Calculated properties

Within r²SCAN, Cl1 F1 H4 Mg2 Rb2 [I4/mmm, #139] is found to have a relative permittivity ε$_r$ (electronic contribution, averaged over directions) of 3.043, a long-wavelength refractive index n$_∞$ averaged over polarisation directions of 1.744 and a signed birefringence (n$_ε$ − n$_ω$) of -0.066.